DFT (PBEsol) gives GeSi2 in No. 164 (at 2 GPa) (remark: doubtful: two programs disagree under PBEsol) a phonon thermal conductivity along the c-axis at 300 K of 56.26 W/(m K).

r2SCAN meta-GGA gives AlBN2 in No. 160 (at 1.5 GPa) (remark: doubtful) a phonon thermal conductivity along the c-axis at 300 K of 37.47 W/(m K).